Simulation summary

| Crystal | Symmetry | Theory | B0 [GPa] |
|---|---|---|---|
| orthorhombic Ta5Au | Cmmm | PBEsol | 215 |